- Sc4C2SbP [P-6m2]: DFT (LDA) heat of formation -0.9 eV atom⁻¹
- ordered In0.25Ga0.75As [Pmm2]: SevenNet-0 (machine-learned potential) heat of formation -0.3 eV atom⁻¹